DFT results

AuCl2IRb4 [#10] | hybrid DFT (HSE06) | unit-cell edge length a 8.500 Å | lattice parameter b 4.905 Å | c-axis lattice parameter 8.622 Å
HfS2Se4Sn2 [#8] | HSE03 | calculated band gap E_g 0.73 eV